Simulation summary

a mean-field microkinetic model on rev-vdW-DF2 (worse than guessing on published processes) gives thermal atomic layer deposition of CoAl on the Al/Co-terminated CoAl(110) surface using cobalt acetylacetonate (Co(acac)2) followed by Al(CH3)3 and then H2 (doses: 10 Pa for 2 s then 100 Pa for 10 s then 100 Pa for 10 s, with 5 s purges, acac: acetylacetonate) (remark: this model missed its lab check; the model has no sink for the precursor's carbon, so any that stays limits growth; no growth of CoAl, with solid Al2O3 favoured; that may be false, as this functional puts deposition too far uphill) a net Al gain per ALD cycle at a substrate temperature of 100 °C of 0.00 atoms/nm² and a net Co gain per ALD cycle at a substrate temperature of 100 °C of 0.00 atoms/nm².
a mean-field microkinetic model on rev-vdW-DF2 (worse than guessing on published processes) gives the Al3Sc thermal ALD recipe (pulse 1: Sc(Me-amd)3, pulse 2: Al(C2H5)3, starting surface: Al/Sc-terminated Al3Sc(111)) (doses: 10 Pa for 2 s then 100 Pa for 10 s, with 5 s purges, Me-amd: N,N'-dimethylacetamidinate) (remark: this model missed its lab check; the precursor already loosens a ligand as it lands; the model has no sink for the precursor's carbon, so any that stays limits growth; no growth of Al3Sc, with solid C favoured; that may be false, as this functional puts deposition too far uphill) a net Al gain per ALD cycle at a substrate temperature of 200 °C of 0.00 atoms/nm² and a net Sc gain per ALD cycle at a substrate temperature of 200 °C of 0.00 atoms/nm².
a mean-field microkinetic model on r²SCAN+rVV10//rev-vdW-DF2 (worse than guessing on published processes) gives thermal ALD of TiAl on Al-terminated γ-TiAl(110) from TiI4, then Al(N(CH3)2)3, then H2 (doses: 10 Pa for 2 s then 100 Pa for 10 s then 100 Pa for 10 s, with 5 s purges) (remark: this model missed its lab check; saturation is unsure, as dense layers rebuild the surface; the slab's lower magnetic state isn't used; no growth of TiAl, with solid TiC favoured; that may be false, as this functional puts deposition too far uphill) a net Al gain per ALD cycle at a substrate temperature of 100 °C of 0.00 atoms/nm² and a net Ti gain per ALD cycle at a substrate temperature of 100 °C of 0.00 atoms/nm².
a mean-field microkinetic model on r²SCAN+rVV10//rev-vdW-DF2 (worse than guessing on published processes) predicts that thermal ALD of NiAl on Al/Ni-terminated NiAl(110) from Ni(iPr-dad)2, then AlH3(N(CH3)3) (doses: 10 Pa for 2 s then 100 Pa for 10 s, with 5 s purges, iPr-dad: 1,4-diisopropyl-1,4-diazabutadiene) (remark: this model missed its lab check; the model has no sink for the precursor's carbon, so any that stays limits growth; the cycles deposit an excess of the co-reactant's metal, with solid AlN favoured; the co-reactant alone keeps depositing its own metal) has a net Al gain per ALD cycle at a substrate temperature of 200 °C of 510 atoms/nm², a net Ni gain per ALD cycle at a substrate temperature of 200 °C of 0.00 atoms/nm², a net Al gain per ALD cycle at a substrate temperature of 300 °C of 95000 atoms/nm², a net Ni gain per ALD cycle at a substrate temperature of 300 °C of 0.029 atoms/nm², a net Al gain per ALD cycle at a substrate temperature of 400 °C of 3.8e+06 atoms/nm² and a net Ni gain per ALD cycle at a substrate temperature of 400 °C of 0.13 atoms/nm².
a mean-field microkinetic model on RPBE//rev-vdW-DF2 (worse than guessing on published processes) gives Al3Ta growth by thermal ALD on aluminum-terminated Al3Ta(110) from TaBr5, then the aluminum precursor Al(N(CH3)2)3 and finally H2 (doses: 10 Pa for 2 s then 100 Pa for 10 s then 100 Pa for 10 s, with 5 s purges) (remark: this model missed its lab check; saturation is unsure, as dense layers rebuild the surface; no growth of Al3Ta; that may be false, as this functional puts deposition too far uphill) a net Al gain per ALD cycle at a substrate temperature of 200 °C of 0.00 atoms/nm² and a net Ta gain per ALD cycle at a substrate temperature of 200 °C of 0.00 atoms/nm².
a mean-field microkinetic model on optB88-vdW//rev-vdW-DF2 (worse than guessing on published processes) predicts that thermal ALD of CuAl2 on Al-terminated θ-CuAl2(001) from Cu(hfac)(vtms), then AlH(CH3)2 (doses: 10 Pa for 2 s then 100 Pa for 10 s, with 5 s purges, hfac: hexafluoroacetylacetonate, vtms: vinyltrimethylsilane, SiC5H12) (remark: this model missed its lab check; the model has no sink for the precursor's carbon, so any that stays limits growth; some by-products' volatility is assumed; saturation is unsure, as dense layers rebuild the surface; the cycles deposit an excess of the co-reactant's metal, with solid C favoured; the co-reactant alone keeps depositing its own metal) has a net Al gain per ALD cycle at a substrate temperature of 200 °C of 80 atoms/nm² and a net Cu gain per ALD cycle at a substrate temperature of 200 °C of 0.00 atoms/nm².
a mean-field microkinetic model on r²SCAN+rVV10//rev-vdW-DF2 (worse than guessing on published processes) predicts that Al3Ti growth by thermal ALD on aluminum-terminated Al3Ti(110) from Ti(C6H6)2, then the aluminum precursor Al(N(CH3)2)3 and finally H2 (doses: 10 Pa for 2 s then 100 Pa for 10 s then 100 Pa for 10 s, with 5 s purges) (remark: this model missed its lab check; the model has no sink for the precursor's carbon, so any that stays limits growth; saturation is unsure, as dense layers rebuild the surface; no growth of Al3Ti, with solid AlN favoured; that may be false, as this functional puts deposition too far uphill) has a net Al gain per ALD cycle at a substrate temperature of 400 °C of 0.14 atoms/nm² and a net Ti gain per ALD cycle at a substrate temperature of 400 °C of 0.00 atoms/nm².
a mean-field microkinetic model on optB88-vdW//rev-vdW-DF2 (worse than guessing on published processes) predicts that thermal atomic layer deposition of RhAl on the Al/Rh-terminated RhAl(110) surface with [RhCl(CO)2]2 followed by Al(CH3)3 and then H2 (doses: 10 Pa for 2 s then 100 Pa for 10 s then 100 Pa for 10 s, with 5 s purges) (remark: this model missed its lab check; growth from the precursor alone may be false; the model has no sink for the precursor's carbon, so any that stays limits growth; self-limited growth, off the film's composition, with solid C favoured) has a net Al gain per ALD cycle at a substrate temperature of 200 °C of 1.1 atoms/nm² and a net Rh gain per ALD cycle at a substrate temperature of 200 °C of 15 atoms/nm².
a mean-field microkinetic model on optB88-vdW//rev-vdW-DF2 (worse than guessing on published processes) predicts that two-step thermal ALD of IrAl by exposure of Al/Ir-terminated IrAl(110) to the [Ir(acac)3] precursor and then the Al(CH3)3 co-reactant (doses: 10 Pa for 2 s then 100 Pa for 10 s, with 5 s purges, acac: acetylacetonate) (remark: this model missed its lab check; the model has no sink for the precursor's carbon, so any that stays limits growth; no growth of IrAl, with solid C favoured; that may be false, as this functional puts deposition too far uphill; the co-reactant alone keeps depositing its own metal) has a net Al gain per ALD cycle at a substrate temperature of 400 °C of 0.66 atoms/nm² and a net Ir gain per ALD cycle at a substrate temperature of 400 °C of 0.00 atoms/nm².
a mean-field microkinetic model on optB88-vdW//rev-vdW-DF2 (worse than guessing on published processes) predicts that a thermal ALD recipe for RuAl that doses RuF5 and then AlH3(N(CH3)3) onto the Al-terminated RuAl(100) substrate (doses: 10 Pa for 2 s then 100 Pa for 10 s, with 5 s purges) (remark: this model missed its lab check; some by-products' volatility is assumed; saturation is unsure, as dense layers rebuild the surface; no growth of RuAl, with solid AlF3 favoured; that may be false, as this functional puts deposition too far uphill) has a net Al gain per ALD cycle at a substrate temperature of 100 °C of 0.00 atoms/nm² and a net Ru gain per ALD cycle at a substrate temperature of 100 °C of 0.00 atoms/nm².